First-principles data

Ni<sub>8</sub>RhTa<sub>2</sub> (No. 2) by r2SCAN => lattice constant a 3.627 Å, lattice constant b 5.672 Å, lattice constant c 6.828 Å, density 11.82 g/cm³, mean distance to the nearest neighbour 2.493 Å, mean distance from Rh to its 12 nearest neighbours 2.598 Å
D03 AlCu<sub>3</sub>, platinum at the aluminum position, 1-in-8 replacement by r2SCAN => lattice constant a 5.792 Å, mean distance from the doped site to its 8 nearest neighbours 2.550 Å, change in volume per atom 0.518 %